Computed values

polar orthorhombic (Pca21) ZrO2 with S on 1.56% of the anion sites, stress-free, Zr32O63S cell, single domain, axis 1 the long one and 3 along the polarization as counted from fluorite | hybrid DFT (HSE06) (remark: not checked against measurements) | piezoelectric tensor component d33: -2.1 pm/V | piezoelectric tensor component d31: -4.2 pm/V | piezoelectric tensor component d32: -2.7 pm/V | piezoelectric tensor component d15: -4.1 pm/V | piezoelectric tensor component d24: 7.7 pm/V | substrate-clamped piezoelectric response d33,f along c: -4.11 pm/V
(11-20) face of 4H-SiC, initially bare, after uptake of 14.9 F per square nanometre, 1.07 nm^2 surface supercell | r²SCAN+rVV10 (remark: a rebuilt layer, which a real surface needn't reach; this method missed its lab check on level shifts) | change in vacuum level on surface modification, aligned to the potential in the slab interior: 1.98 eV
aqueous Si–N bond breaking in Si(NHSiH3)(NH2)2–NHSiH3 (model cluster for silicon nitride) by the HO2⁻ ion without breaking its O–O bond, extra explicit waters: 3, etchant: 1 M, mechanism: associative | ωB97M-V/C-PCM//B3LYP-D4 (remark: this method missed its lab check; ωB97M-V's Si-N barriers are far below those from measured etch rates) | largest free energy barrier at 25 °C measured from the reactants or any preceding minimum: 56.2 kJ mol⁻¹ | log10 of the pseudo-first-order Eyring rate constant per bond in s⁻¹ at 25 °C and 1 mol/L etchant: 2.9
Co-doped wurtzite ZnO with Co on 8.33% of cation sites, 0 GPa, Zn44Co4O48 quasirandom supercell, single configuration, one polar domain | hybrid DFT (HSE06) (remark: not checked against measurements) | stiffness coefficient C11: 212 GPa | stiffness coefficient C12: 122 GPa | stiffness coefficient C13: 105 GPa | stiffness coefficient C33: 217 GPa | stiffness coefficient C44: 42 GPa
bare a-Al2O3, surface Al atom (bonded to 3 O, and to O of the adsorbate; 0.1 Å below the adsorbate-free surface's top heavy atom) beside reacted acetic acid (split into C2H3O2 (on Al) and H (on O)), surface concentration Γ = 0.90 nm⁻² | r²SCAN ΔSCF on r²SCAN+rVV10 geometries (remark: one small patch, and a learned potential made the glass; its calibration, in a metal, may not carry over; other products may be lower) | E_B(Al 2p3/2) (adsorbate-free surface E_vac = 0, calibrated to one experimental line): 79.82 eV
In-Zn-O in the amorphous phase (In:Zn at. ratio 1:1), Zn atom (bonded to 5 O; to 4 O without the defect; 3.30 Å from the defect) at interstitial H (charge -1; as a hydroxyl; nearest metals Zn at 2.3 Å, In at 2.5 Å, Zn at 2.5 Å, Zn at 2.7 Å and In at 3.0 Å) | LAK on r²SCAN geometries (remark: such values missed their lab check; a learned potential made the glass; it may ionize in a larger cell; metals trap two of the electrons, and in HSE06 such forms are almost never as stable as charge +1; includes a lasting rearrangement of the glass) | nuclear quadrupole coupling constant C_Q of ⁶⁷Zn: -19.5 MHz
amorphous InGaZnO_x (In/Ga/Zn molar ratio 1/3/2), nearest metal to an H on metal at an O vacancy holding two H (charge +2) | r²SCAN ΔSCF (remark: not checked against measurements; a learned potential made the glass; some sites include a lasting rearrangement of the glass) | 1σ spread of the Ga 2p core-level binding-energy shift over 7 sites where that atom is Ga: 0.41 eV
the reaction N2H4* → NH2NH* + H* on Ru(0001) precovered with 9.8 CO per nm², 1.02 nm² cell | rev-vdW-DF2 (remark: not checked against measurements) | surface reaction energy ΔE, each adsorbate in its own cell: -0.48 eV
an N vacancy near the interface of pseudomorphic Al0.5Ga0.5N on GaN(0001), 6.0 Å into the Al0.5Ga0.5N from interface 1, the Ga face, (0001), of GaN against Al0.5Ga0.5N, at a site bonded to 2 Al + 2 Ga | hybrid DFT (HSE06) (remark: one site in one model; this method missed its lab check) | A_iso(69Ga) of the atom with the highest spin population, q = +2: 119.1 MHz
the reaction Ti(CH3CH(CH2)O)(CH3CH(CH3)O)* → Ti(CH3CH(CH3)O)* + CH3CH(CH2)O* on Si/Ti-terminated Ti5Si3(0001) | harmonic transition-state theory on rev-vdW-DF2 (remark: this method missed its lab check on barriers; the program warned about an electronic state) | 200 °C forward rate constant, log10(k/s⁻¹): -3.7 | 300 °C forward rate constant, log10(k/s⁻¹): -0.7 | 400 °C forward rate constant, log10(k/s⁻¹): 1.4 | log10 of the reverse rate constant in s⁻¹ at 300 °C, per site at unit coverages: 3.2
gas-phase ligand exchange TiCpCl3 + SiH3N(CH3)2 → Ti(N(CH3)2)CpCl2 + SiH3Cl | r²SCAN-D4//ωB97X-D3(BJ) (remark: not checked against measurements) | H(TS) − H(separated reactants) at 298 K on the singlet (S = 0) surface: 59.9 kJ mol⁻¹
reaction MoCp2Cl2* → Mo(cyclo[CCHCHCHCH])CpCl2* + H* on Mo(110) precovered with 3.4 C2H5 per nm², cell cross-section 1.75 nm^2 | harmonic transition-state theory on rev-vdW-DF2 (remark: this method missed its lab check on clean surfaces' barriers; an adsorbed state may be short-lived; it may split as it lands; may be too fast, as any rise to the separated fragments isn't counted; further bonds break past the saddle) | 200 °C forward rate constant, log10(k/s⁻¹): 13.0 | 300 °C forward rate constant, log10(k/s⁻¹): 13.1 | 400 °C forward rate constant, log10(k/s⁻¹): 13.1
fluorinated anatase TiO2(101), with 5.2 terminal F and 5.2 bridging F per nm², etch step *TiF2 + HF(g) → *TiF2-F + H (on 1 O) (HF splitting its H-F bond), 1.16 nm² cell | rev-vdW-DF2//r²SCAN+rVV10 (remark: not checked against measurements) | ΔE‡ relative to the adsorbed reactants: 1.10 eV | E(TS) − E(separated reactants): 0.90 eV | E_a,rev: 0.35 eV
In-Zn-O in the amorphous phase (In:Zn at. ratio 2:1), O atom (bonded to 4 In; 3.68 Å from the defect) at interstitial H (charge +1; as a hydroxyl; nearest metals Zn at 2.3 Å, Zn at 2.4 Å, In at 2.7 Å, Zn at 2.9 Å and In at 2.9 Å) | DFT (r2SCAN) (remark: such values missed their lab check; a learned potential made the glass) | ¹⁷O quadrupole coupling constant (C_Q): 2.66 MHz | asymmetry parameter of the nuclear quadrupole interaction: 0.81
tetragonal SrTiO3 (I4/mcm, tetragonal), Au dopant on a Ti site, charge 0, spin 1/2, about C1 symmetry, nucleus: Au with 6 O at 1.98 to 2.15 Å, part of the defect and with the most spin | hybrid DFT (HSE06) (remark: this charge is never the stable one; some of the distortion may be the host's own) | spin-up minus spin-down electron count in the atom's Voronoi cell: 0.429 electrons | p contribution to the site's PAW-sphere spin magnetisation: -0.010 electrons | integrated d spin density inside the atomic PAW sphere: 0.428 electrons
gadolinium- and tantalum-doped TiO2 anatase (1 Gd and 1 Ta in place of titanium in 16 formula units), energetically preferred among sampled configurations, mechanically free, P1 structure, axes a ≤ b of the anatase parent cell | r²SCAN+rVV10 (remark: this method missed its lab check; the cell is polar, so this may be a frozen ferroelectric's response) | soft-mode frequency (E ∥ a): 250 cm-1 | polar soft-mode frequency ω_SM along b: 236 cm-1 | soft-mode frequency ω_s in the c direction: 311 cm-1 | proportion of the ionic dielectric response along a arising from the soft phonon: 0.44 | soft-mode fraction of the ionic dielectric tensor component ε_ion,bb: 0.20 | ratio of the soft-mode dielectric strength to the ionic permittivity along c: 0.20
Ga-Zn-O in the amorphous phase (Ga:Zn at. ratio 1:1), O atom (bonded to 1 Ga and 2 Zn at 1.84 to 2.01 Å), quenched sample no. 6, free of defects | r²SCAN with semicore states (remark: such values missed their lab check; a learned potential made the glass) | ¹⁷O quadrupole coupling constant (C_Q): 2.51 MHz
amorphous GeSe, reaction Ge-Se + HCl → Ge-Cl + H-Se of one molecule with one Ge-Se bond, at one 2.4 Å bond picked as typical, with the attacked Ge bonded to 2 Se and 2 Ge, and the leaving Se to 2 Ge at an angle of 96° to the bond | r²SCAN+rVV10 (remark: a learned potential made the glass; the attacked bond doesn't fully break) | ZPE correction to ΔE_rxn (relative to the separated gas molecule and glass): 0.05 eV
RhCl2F + HF → RhClF2 + HCl (gas-phase protonolysis) | ωB97M-V//ωB97X-D3(BJ) (remark: this method missed its lab check on transition metals' reaction enthalpies) | enthalpy change of the reaction at 298 K: 48.9 kJ mol⁻¹ | molar Gibbs energy change on reaction at 100 °C and a pressure of 1 bar: 50.5 kJ mol⁻¹ | molar Gibbs energy change on reaction at 200 °C and a pressure of 1 bar: 50.9 kJ mol⁻¹ | molar Gibbs energy change on reaction at 300 °C and a pressure of 1 bar: 51.2 kJ mol⁻¹ | molar Gibbs energy change on reaction at 400 °C and a pressure of 1 bar: 51.6 kJ mol⁻¹
Ga-Zn-O in the amorphous phase (Ga:Zn at. ratio 5:1), O atom (bonded to 3 Ga at 1.88 to 1.96 Å), quenched sample no. 5, free of defects | r²SCAN with semicore states (remark: such values missed their lab check; a learned potential made the glass) | ¹⁷O quadrupole coupling constant (C_Q): 5.86 MHz
Si, S-Sb pair (S_{Si}–Sb_{Si}), defect charge 0, electron spin 1/2, point symmetry close to C_3v | DD-PBE0 on HSE06 geometries (remark: the cell is far too small for this state) | total spin-up minus spin-down population of the S atoms: 0.03 electrons | total spin-up minus spin-down population of the Sb atoms: 0.01 electrons | total spin-up minus spin-down population of the Si atoms: 0.96 electrons
bare NiSi (010) substrate (Pnma axes, b < a, c), Cl atom (bonded to Si) of intact adsorbed SiMe2Cl2, surface concentration Γ = 0.89 nm⁻² | r²SCAN on r²SCAN+rVV10 geometries (remark: the thin slab distorts; the surface is metastable, as it has a lower form; at best metastable, as a reacted form is lower) | Bader atomic charge q(Cl) in the electronic ground state: -0.76 e | Bader charge on core-ionised Cl, counting the hole's positive charge: -0.07 e | number of electrons gained by the adsorbate on core-hole formation from Bader analysis, which overestimates the charge transfer: 0.32
titanium interstitial in amorphous LaAlO3, for q = 0, averaged over cells with only the lowest-energy site of each counted | HSE06 on r²SCAN geometries (remark: not checked against measurements; a learned potential made the glass; charge or spin leaves the guest in some cells) | incorporation energy relative to an isolated Ti atom: -2.34 eV
the reaction 5 Mo(CO)6(g) + 6 SiH3Cl(g) → Mo5Si3(s) + 3 SiCl2(g) + 30 CO(g) + 9 H2(g) | CCSD(T) with measured sublimation enthalpies and rev-vdW-DF2's formation energy of the solid | enthalpy change of the reaction at 298 K: 13.36 eV